Computed values

At the r2SCAN+rVV10 level, the reaction [C5H6O2]H* + Ru(acac)2(CO)2 → [C5H6O2]Ru(acac)(CO)2* + Hacac (Ru(acac)2(CO)2 = bis(acetylacetonato)dicarbonylruthenium) at a full inhibitor layer of acetylacetone (enol) (bound by Hacac → C5H7O2* + ½ H2; 2.5 per nm²) on bare Ru(0001) surface (slab cell with a surface area of 1.57 nm²) (remark: not checked against measurements; an unconfirmed saddle) shows an ETS − E(separated reactants) of 1.56 eV and a surface reaction barrier starting from the adsorbed state of 2.76 eV. According to transition-state theory on rev-vdW-DF2//r2SCAN+rVV10, the reaction [C4H9S]* + TiI4 → I* + [C4H9S]TiI3 at a full inhibitor layer of butanethiol (bound by BuSH → C4H9S* + ½ H2; 5.6 per nm²) on clean TiN(100) surface (supercell area 1.78 nm², p_gas = 10 Pa) (remark: not checked against measurements; from a constrained structure, not a true saddle; its electronic state is in doubt; the final products' energy is unknown; the reference layer relaxed to a lower form; the top may be a constrained point on the way into the layer; with estimated vibrations) has a log10 of the net turnover frequency in s⁻¹ at 250 °C, neglecting competing reactions of -38.6, a log10 of the net turnover frequency in s⁻¹ at 400 °C, neglecting competing reactions of -30.3 and a log10 of the net turnover frequency in s⁻¹ at 550 °C, neglecting competing reactions of -25.0. According to transition-state theory on r2SCAN+rVV10, the reaction [C4H9S]* + MoCl5 → Cl* + [C4H9S]MoCl4 at a full inhibitor layer of butanethiol (bound by BuSH → C4H9S* + ½ H2; 5.9 per nm²), less one molecule per cell, on bare Cu(100) surface (supercell area 1.01 nm², p_gas = 10 Pa) (remark: not checked against measurements; from a constrained structure, not a true saddle; the reference layer relaxed to a lower form; the top may be a constrained point on the way into the layer; with estimated vibrations) has a base-10 logarithm of the reactive sticking coefficient, 400 °C of 0.0. According to ωB97M-V//r2SCAN+rVV10, the reaction Ru(C6H6)(chd·H)* + H2 → Ru(chd·H)(H2)* + C6H6 (with the co-reactant's H-H bond parted) on amorphous Al2O3 with 7.2 OH per nm², carrying the product of O-H* + Ru(C6H6)(chd) → O-Ru(C6H6)(chd·H)* (1.11 nm² cell) (remark: not checked against measurements; a higher saddle may lie on the way; a lower path may exist; one patch of a glass that a learned potential made; the slab has a lower form) has a surface reaction barrier starting from the adsorbed state of 1.09 eV and an ETS − E(separated reactants) of 0.96 eV. According to optB88-vdW//r2SCAN+rVV10, the reaction O-H* + Mo(NMe2)4 → O-Mo(NMe2)3* + HNMe2 (Mo(NMe2)4 = tetrakis(dimethylamido)molybdenum) on amorphous HfO2 surface with an OH density of 6.7 nm⁻² (slab cell with a surface area of 1.19 nm²) (remark: not checked against measurements; one patch of a glass that a learned potential made; the path was followed in a higher electronic state) has a reaction energy before product desorption, relative to the separated reactants of -1.99 eV and a gaseous product desorption energy of 0.91 eV. At the transition-state theory on rev-vdW-DF2//r2SCAN+rVV10 level, MoO2Cl2 adsorbed on a full inhibitor layer of butanethiol (bound by BuSH → C4H9S* + ½ H2; 6.1 per nm²) on bare W(110) surface (supercell area 1.48 nm², p_gas = 10 Pa) (remark: not checked against measurements; it binds more strongly between the inhibitors; rates may be too high at low temperature; the adsorbed precursor is ionized, so this holds only at about one per cell; with estimated vibrations) shows a log10 of the equilibrium fractional coverage of the molecular (non-dissociated) precursor state at 400 °C, ignoring its reactions of -8.5. According to transition-state theory on optB88-vdW//r2SCAN+rVV10, dimethylbis(methylcyclopentadienyl)hafnium adsorbed on amorphous MoO3 with 4.1 OH per nm² (a model of molybdenum's native oxide) (1.46 nm² cell) (remark: not checked against measurements; one patch of a glass that a learned potential made) has an Arrhenius activation energy of molecular desorption at 250 °C of 1.03 eV, a log10(k_des/s⁻¹) for molecular desorption at 150 °C of 5.3, a log10(k_des/s⁻¹) for molecular desorption at 250 °C of 7.6, a log10(k_des/s⁻¹) for molecular desorption at 350 °C of 9.2 and a log10(k_des/s⁻¹) for molecular desorption at 450 °C of 10.3. According to transition-state theory on rev-vdW-DF2//r2SCAN+rVV10, the reaction MoCl4* + H2 → MoHCl3* + HCl on disordered RuO2 layer on Ru(0001), with 3.8 OH per nm² (a model of ruthenium's native oxide), carrying the product of MoCl5 → MoCl4* + Cl* (supercell area 1.57 nm², p_gas = 10 Pa) (remark: not checked against measurements; a lower path may exist; a structure isn't fully relaxed; its electronic state is in doubt; one patch of a glass that a learned potential made; the precursor's own reaction is doubtful) has a log10 of the net turnover frequency in s⁻¹ at 150 °C, neglecting competing reactions of -12.2, a log10 of the net turnover frequency in s⁻¹ at 250 °C, neglecting competing reactions of -8.8, a log10 of the net turnover frequency in s⁻¹ at 350 °C, neglecting competing reactions of -6.6 and a log10 of the net turnover frequency in s⁻¹ at 450 °C, neglecting competing reactions of -5.0. At the optB88-vdW//r2SCAN+rVV10 level, the reaction Mo(cht)(CO)3 → C10H7MoO3* + H* (by C-H scission; Mo(cht)(CO)3 = tricarbonyl(cycloheptatriene)molybdenum) on amorphous WO3 with 4.1 OH/nm² (model of the native oxide on W) (slab cell with a surface area of 1.46 nm²) (remark: r2SCAN+rVV10 missed its lab check on barriers; a higher saddle may lie on the way; an unconfirmed saddle; one patch of a glass that a learned potential made) shows a surface reaction barrier starting from the adsorbed state of 2.19 eV and an ETS − E(separated reactants) of 1.14 eV. At the transition-state theory on HSE06-D3(BJ)//r2SCAN+rVV10 level, MoO2Cl2 adsorbed on a full inhibitor layer of octylphosphonic acid (bound by OctPO3H2 + OH* → PC8H18O3* + H2O; 4.1 per nm²), less one molecule per cell, on amorphous SiO2 surface with an OH density of 4.1 nm⁻² (supercell area 1.45 nm², p_gas = 10 Pa) (remark: not checked against measurements; one patch of a glass that a learned potential made; the reference layer relaxed to a lower form; the slab has a lower form; with estimated vibrations) shows a log10 of the equilibrium fractional coverage of the molecular (non-dissociated) precursor state at 400 °C, ignoring its reactions of -9.8. At the r2SCAN+rVV10 level, the reaction Ru(tmm)(CO)3 → Ru(tmm)(CO)2* + CO* (Ru(tmm)(CO)3 = tricarbonyl(trimethylenemethane)ruthenium) at a full inhibitor layer of (dimethylamino)trimethylsilane (bound by SiMe3(NMe2) → SiC3H9* + C2H6N*; 1.1 per nm²), less one molecule per cell, on Mo(110)-(2×1)-O (0.5 ML, threefold hollow sites) (slab cell with a surface area of 1.82 nm²) shows a net Bader charge of the reacting Mo atom at the TS of 0.43 e, a net Bader charge of the reacting Ru atom at the TS of 0.79 e and a net Bader charge of the reacting C atom at the TS of 0.85 e. According to r2SCAN+rVV10, Mo(CO)6 adsorbed on bare Co(0001) surface (slab cell with a surface area of 0.84 nm²) (remark: a lower, reacted state exists) has a shortest adsorbate–surface C–Co distance (C of the adsorbate, Co of the surface) of 1.90 Å, a shortest adsorbate–surface Mo–Co distance (Mo of the adsorbate, Co of the surface) of 2.62 Å, a shortest adsorbate–surface O–Co distance (O of the adsorbate, Co of the surface) of 2.09 Å, a maximum Mo-C bond elongation upon adsorption of 11 % and a Bader net charge of the adsorbate of -1.52 e.